First-principles data

According to PET-OMat-S (machine-learned potential), the cesium indium chloride CsInCl₂ (C2/c) (remark: doubtful: it relaxed to a cell whose proportions differ from the given one's by over 8%) has a bulk modulus of 8 GPa.